First-principles data

hydrogen loss from adsorbed HCOOH (HCOOH* → COOH* + H*) on the Ir(111) slab carrying 1.9 preadsorbed C5H4Me groups per nm², lateral cell area: 1.61 nm²; harmonic transition-state theory on RPBE//rev-vdW-DF2 (remark: the reactant is unbound in this method, so this means little); log10 of the forward rate constant in s⁻¹ at 200 °C 5.9; log10 of the forward rate constant in s⁻¹ at 300 °C 6.9; log10 of the forward rate constant in s⁻¹ at 400 °C 7.6
reaction Ru(Me-amd)2(CO)2* → Ru(Me-amd)2(CO)* + CO* on Ru(0001) precovered with 23.9 B per nm², 1.59 nm² cell, Me-amd: N,N'-dimethylacetamidinate; harmonic transition-state theory on RPBE//rev-vdW-DF2 (remark: the surface itself rearranges; the barrier may be too high, as the path starts above the reactants' lowest state; the search may have missed a lower arrangement of the layer; may be too fast, as any rise to the separated fragments isn't counted); log10 of the forward rate constant in s⁻¹ at 200 °C -26.6; log10 of the forward rate constant in s⁻¹ at 300 °C -19.8; log10 of the forward rate constant in s⁻¹ at 400 °C -15.0
the reaction Rh(EtCp)(cod)* → Rh(cyclo[C(CHCH3)CHCHCHCH])(cod)* + H* on Rh(111) precovered with 10.2 H per nm², 1.57 nm² cell, cod: 1,5-cyclooctadiene; harmonic transition-state theory on RPBE//rev-vdW-DF2 (remark: may be too fast, as any rise to the separated fragments isn't counted; the reactant is unbound in this method, so this means little); log10 of the forward rate constant in s⁻¹ at 200 °C 5.0; log10 of the forward rate constant in s⁻¹ at 300 °C 6.3; log10 of the forward rate constant in s⁻¹ at 400 °C 7.3
reaction of adsorbed MoF6 with adsorbed Al to give adsorbed MoF5 and adsorbed AlF on Mo(321) pre-covered with 5.4 Al atoms per nm², lateral cell area: 1.11 nm²; harmonic transition-state theory on rev-vdW-DF2 (remark: this method missed its lab check on clean surfaces' barriers; a lower minimum lies just before the saddle; may be too fast, as any rise to the separated fragments isn't counted; further bonds break past the saddle); log10 k_fwd (s⁻¹ per site, unit coverages) at 200 °C 10.8; log10 k_fwd (s⁻¹ per site, unit coverages) at 300 °C 11.2; log10 k_fwd (s⁻¹ per site, unit coverages) at 400 °C 11.5